La8RhGe5 in I-4, neutral N interstitial, 28-atom cell, from the pure elements
functional: DFT (PBEsol)
formation energy: -1.82 eV

MgCdHgTe3 in Cm
functional: DFT (r2SCAN)
lattice constant a: 15.30 Å
lattice constant b: 4.631 Å
lattice constant c: 6.514 Å

Ag2ClBr in I-42d
functional: PET-MAD-S 1.6 (machine-learned potential)
formation energy: -0.55 eV/atom

HfZr3C2N2 in Pmm2, Ti substituting for Zr (site 3 of 3), 1 in 12
functional: DFT (r2SCAN)
lattice constant a: 3.267 Å
lattice constant b: 4.595 Å
lattice constant c: 6.548 Å
mean distance from the doped site to its 6 nearest neighbours: 2.281 Å
change in volume per atom: -1.219 %

AlCu4Y5 in P4/mmm
functional: DFT (PBEsol)
formation energy: -0.27 eV/atom

ordered InP0.5As0.25Sb0.25 in P-4m2, neutral As on the P site (As_{P}), 32-atom cell
functional: DFT (PBEsol)
calculated gap between filled and empty levels: 0.000 eV

NbCo2Ni2Ag in Imm2
functional: hybrid DFT (HSE06)
remark: doubtful: it includes the strain energy of another functional's geometry
energy of mixing from NbCo4Ag and NbNi4Ag in the F-43m structure: -5.017 meV/atom

Co2Ge3O8(100) surface in C2/m, 4.8 Å film
functional: DFT (PBEsol)
largest spin moment on one atom: 2.333 μB

PdCs2I2Cl4 in I4/mmm, neutral vacancy on the Cs sublattice (V_{Cs}), 36-atom cell, from the pure elements
functional: MACE-MPA-0+D3(BJ) (machine-learned potential)
formation energy: 4.25 eV

ZrHfO(11-20) surface in P3m1, 6.5 Å film
functional: vdW-DF2
work function: 3.55 eV

Ti3Zr2Ge4(010) surface in P21/c, 3.4 Å film
functional: hybrid DFT (HSE06)
calculated band gap: 0.00 eV

TaNi9Sb2 in P4/mmm
functional: optB88-vdW
density of states within about 0.4 eV of the Fermi level: 0.661 states/eV per atom

ordered V3W0.5Mo0.5 in Amm2, Fe-on-Mo substitution (Fe_{Mo}), 1 in 4
functional: r2SCAN+rVV10
density of states within about 0.4 eV of the Fermi level: 1.167 states/eV per atom

Cd2HgZn2Se5 in R3m, (11-20) surface, 8.3 Å film
functional: hybrid DFT (HSE06)
electron affinity: 4.08 eV

Al4GaBa2Si3 in P-4m2, neutral vacancy on the Ba sublattice (V_{Ba}), 30-atom cell
functional: DFT (PBEsol)
density of states within about 0.4 eV of the Fermi level: 0.304 states/eV per atom

Sc6SeS5 in C2/m
functional: DFT (PBEsol)
elastic Debye temperature: 473.1 K